| Crystal | Space group | Case | Functional | Remark | Result |
|---|---|---|---|---|---|
| overall reaction MoO2I2(g) + 3 CH3CH(CH3)OH(g) → Mo(s) + 3 CH3C(CH3)O(g) + 2 H2O(g) + 2 HI(g) | - | - | RPBE//rev-vdW-DF2 | this method missed its lab check, putting depositions too far uphill | ΔEel for the reaction 2.59 eV; reaction free energy ΔG(T = 200 °C, pi = 1 bar for each gas) -0.07 eV; reaction free energy ΔG(T = 300 °C, pi = 1 bar for each gas) -0.54 eV; reaction free energy ΔG(T = 400 °C, pi = 1 bar for each gas) -1.01 eV |
| Hf0.5Zr0.5O2:Gd (Pca2₁, 6.25% cation-site substitution, 1.56% of O sites vacant for charge balance) | - | zero external stress, one Hf15Zr15Gd2O63 SQS supercell, one domain, index 1 for the long axis and 3 for the polar axis, pointing along P relative to fluorite | DFT-HSE06 | not checked against measurements | elastic stiffness coefficient c11 (Voigt notation) 344 GPa; elastic stiffness coefficient c22 (Voigt notation) 390 GPa; elastic stiffness coefficient c33 (Voigt notation) 388 GPa; elastic stiffness coefficient c23 (Voigt notation) 127 GPa; elastic stiffness coefficient c13 (Voigt notation) 103 GPa; elastic stiffness coefficient c12 (Voigt notation) 135 GPa |
| isolated neutral Se–Rh diatomic system | - | energies in the center-of-mass system, classical scattering by the repulsive branch of the lowest state identified | scalar-relativistic ωB97M-V | not checked against measurements | momentum transfer cross-section σmt at a collision energy of 100 eV 4.42 Å²; momentum transfer cross-section σmt at a collision energy of 300 eV 2.90 Å²; momentum transfer cross-section σmt at a collision energy of 1000 eV 1.59 Å²; momentum transfer cross-section σmt at a collision energy of 3000 eV 0.837 Å² |
| gas-phase reaction SiF3(NHEt) → SiF3(NH2) + C2H4 | - | - | CCSD(T)//PBE0-D3(BJ) | not checked against measurements | enthalpy of activation, ΔH‡, at T = 298 K for one step 312.9 kJ mol⁻¹ |
| gaseous [Hf(NH2)4]2 | - | - | PBE0-D3(BJ) | - | molecular dipole 1.82 D; HOMO eigenvalue -6.39 eV; computed HOMO-LUMO separation 5.77 eV; zero-point correction 532.5 kJ mol⁻¹; absolute entropy at 298 K (standard state) 594 J/(mol K); harmonic frequency of the strongest IR band 629 1/cm |
| additional H atom in a-Ti42Si8N50 | - | average over simulation cells, zero-point energy not included | PBEsol on rescaled r2SCAN geometries | not checked against measurements; the glass itself settled at a site, which makes this unsure; for H in metallic glasses such barriers are mostly above the measured ones; a learned potential made the glass | diffusion barrier 1.63 eV |
| c-In2O3 | - | carbon atom occupying an indium lattice site, off-center C at the In(C2) site, vacancy-interstitial-like geometry, charge state +1, defect density 1e20 cm⁻³, electron-phonon scattering not included | r2SCAN + T-matrix and Boltzmann transport | this method missed its lab check on dopants that give free carriers; the defect's scattering is probably a little low; rough, as an atom is too loosely held to be harmonic | kL (T = 300 K, boundary scattering length 20 nm) 2.97 W/mK; kL (T = 300 K, boundary scattering length 100 nm) 4.38 W/mK; kL (T = 300 K, boundary scattering length 1000 nm) 6.93 W/mK |
| gas-phase dissociation Nb(NEt2)⁺ (rearranged) → Nb + NEt2⁺ (rearranged) | - | - | ωB97M-V//ωB97X-D3(BJ) | not checked against measurements | energy change on dissociation at 0 K 2.82 eV |
| single In impurity atom in H-free SiOC glass with 9% C | - | defect charge 0, energetically preferred site of each cell, arithmetic mean over cells | DFT-r2SCAN | the glass is a bond-switching model; charge or spin leaves the guest in some cells | Bader partial charge of indium 0.72 e; total magnetic moment 1 Bohr magnetons |
| gaseous trisilane (Si3H8) | - | Si atom (bonded to 3 H and Si; one of 2 alike), isolated-molecule calculation | RPBE ΔSCF on r2SCAN+rVV10 geometries | - | Si 2p3/2 core ionization energy (vacuum-level reference, calibrated using one measured peak) 106.43 eV; ΔEB(Si 2p3/2) relative to Si bound to 4 H in SiH4(g) -0.67 eV |
| gas-phase ion-pair formation e⁻ + InMe2(NC4H8) → InMe(NC4H8)⁺ + CH3⁻ + e⁻ | - | ligand: pyrrolidino | ωB97M-V//ωB97X-D3(BJ) | not checked against measurements | thermodynamic threshold (T = 0 K) 8.74 eV |
| amorphous In-Ga-Zn oxide (In:Ga:Zn = 4:1:1) | - | H atom (of a hydroxyl; nearest O at 1.002 and 1.52 Å; its O has In at 2.16 Å (which has 6 O), Zn at 2.21 Å (5 O), In at 2.40 Å (5 O)) at interstitial H (charge -1; as a hydroxyl; nearest metals In at 2.6 Å, In at 2.6 Å, Zn at 2.7 Å, In at 2.8 Å and In at 2.8 Å) | HSE06 on r2SCAN geometries | such values missed their lab check, which had only other elements; a learned potential made the glass; metals trap two of the electrons, and in HSE06 such forms are almost never as stable as charge +1 | NQCC C_Q for ²H 0.180 MHz; asymmetry parameter of the nuclear quadrupole interaction 0.05 |
| wurtzite Al0.67Sc0.33N in which Ti replaces 8.33% of the cations and C replaces 8.33% of the anions | - | relaxed lattice parameters and positions (zero stress), one Al28Sc16Ti4C4N44 SQS, no configurational averaging | DFT-PBEsol | the same calculation in HSE06 missed its lab check | computed energy band gap (counting any defect levels) 2.32 eV |
| reaction Ta((CH3)3CN)(N(CH3)2)* → Ta((CH3)3CN)* + N(CH3)2* on Al-terminated Al3Ta(110) | - | - | harmonic transition-state theory on RPBE//rev-vdW-DF2 | an earlier saddle may be higher | log10 of the rate constant of the forward reaction in s⁻¹ at 200 °C 1.2; log10 of the rate constant of the forward reaction in s⁻¹ at 300 °C 3.2; log10 of the rate constant of the forward reaction in s⁻¹ at 400 °C 4.7; log₁₀(k_−1/s⁻¹), reverse step, per site with θ = 1 for each reacting adsorbate, T = 300 °C 8.4 |
| hexagonal LuAuAl | P-62m, hexagonal | cell and coordinates from the r²SCAN meta-GGA | LAK + Boltzmann transport with a constant mean free path | the same calculation in r2SCAN missed its lab check; so anisotropic that a polycrystal's value can lie far from the mean | normal Hall coefficient at 295 K (low field along a, negative for n-type conduction) 1.83 ×10⁻¹⁰ m³/C; RH (ordinary, B → 0, B ∥ c, T = 295 K, negative if electron-like) 9.14 ×10⁻¹⁰ m³/C; direction-averaged ordinary low-field Hall coefficient RH at 295 K (negative for electrons) 4.27 ×10⁻¹⁰ m³/C |
| tetragonal TaP | I41md, tetragonal | substrate-free layer, 1.09 nm thick, parallel to the (112) plane, 10 atomic layers thick, inequivalent surfaces, Ta termination on top, current in the [11-1] direction at 300 K | RPBE on rescaled r2SCAN geometries | not checked against measurements; functionals differ widely on its moments | ballistic Landauer conductance per unit width at μ − EF = -0.2 eV 3.40 G₀/nm; ballistic Landauer conductance per unit width at μ − EF = -0.1 eV 3.33 G₀/nm; ballistic Landauer conductance per unit width at μ − EF = +0.1 eV 2.86 G₀/nm; ballistic Landauer conductance per unit width at μ − EF = +0.2 eV 3.29 G₀/nm |
| SiCl3I(ads) on CoSi2(111) with Si termination | - | - | optB88-vdW//rev-vdW-DF2 | the same calculation in rev-vdW-DF2 missed its lab check | ΔE_ads (negative for stable adsorption) -0.61 eV; formation energy with HCl(g), SiH4(g), HI(g) and H2(g) as reference species -3.70 eV |
| atomic O adsorbed on α-cristobalite SiO2(101) with 2.4 OSiMe3 and 2.4 OH per nm² | - | coverage 0.61 per nm², reacted: CH3O (with CH3 from the surface, on Si) | r2SCAN+rVV10 | not checked against measurements; one of several forms of this termination; other products may be lower | reactive adsorption energy relative to the gas-phase molecule (negative = exothermic) -5.64 eV |
| ZnO (P63mc) with La on 6.25% of the Zn sites (2.6×10²¹ cm⁻³) | - | periodic array of neutral dopants, at the undoped r2SCAN lattice, no spin-orbit coupling | TASK on r2SCAN geometries | the same calculation in HSE06 missed its lab check | m*_opt (electrons) 0.563 m0; intraband plasma frequency 2.55 eV |
| gas-phase dissociation SiMe2(OMe)2⁺ → SiMe2(OMe) + OCH3⁺ (rearranged) | - | - | ωB97M-V//ωB97X-D3(BJ) | not checked against measurements | energy change on dissociation at 0 K 3.12 eV |
| bare Si(100), with buckled dimers (p(2×2)) | - | S atom (bonded to 2 Si of the surface) of adsorbed atomic S, coverage 0.85 per nm² | HSE06 ΔSCF on r2SCAN+rVV10 geometries | its lab check passed, but had no case like this | BE(S 2p3/2) relative to E_vac of the surface prior to adsorption (single-line experimental calibration) 166.55 eV |
| alpha-Al2O3 | - | lanthanum atom occupying an aluminum lattice site, charge +1, spin 1/2, about C1 symmetry, nucleus: Al with 6 O at 1.78 to 2.05 Å, 2.01 Å from the atom with the most spin | DFT-HSE06 | the isotropic part lacks core polarization | smallest-magnitude principal component of A(²⁷Al) -11.1 MHz; intermediate-magnitude principal component of A(²⁷Al) -12.5 MHz; largest-magnitude principal component of A(²⁷Al) -13.4 MHz |
| otherwise clean GaAs(110) | - | reaction H2(g) + CH3* → H* + CH4(g) (exchange with a surface group; the molecule's H atom bonds to the surface group's C atom, and the rest of the molecule stays on the surface) at a surface Ga atom, a neighbouring As bears H, 1.35 nm² cell | r2SCAN+rVV10 | - | d(H–C) at the TS (bond formed) 1.46 angstrom; TS bond length of the H–H bond that is cleaved 1.00 angstrom; transition-state interatomic distance of the Ga–C bond broken in the reaction 2.17 angstrom; lower-bound estimate of the transition structure's imaginary frequency 1121 1/cm |
| the reaction Ta(NH3)F* → Ta(NH2)F* + H* on N-terminated ε-TaN(10-11) | - | - | r2SCAN+rVV10//rev-vdW-DF2 | the same calculation in rev-vdW-DF2 missed its lab check | Ea from the adsorbed reactant 0.59 eV |